First-principles data

According to HSE06, the (100) surface of InGa4P5 (space group I-4m2) (5.9 Å film) has an avg. NN distance rNN of 2.370 angstrom, a film thickness t from the outermost nuclear positions of 4.481 angstrom and a minimum interatomic distance of 2.334 angstrom.